DD-RSH-CAM run on ordered BaMg0.5Cd0.5ZnSe3 [C2/m, No. 12], biaxially strained by -1.6% in the (010) plane finished: computed minimum direct band gap = 3.187 eV
GGA-PBEsol run on MgBeSe2 [P-4m2, No. 115] finished: computed minimum direct band gap = 2.680 eV
r²SCAN run on In2PSb [Cm] finished: computed minimum direct band gap = 0.176 eV
evGW0@PBEsol run on Al3Sb2As [Cm, No. 8] finished: computed minimum direct band gap = 1.376 eV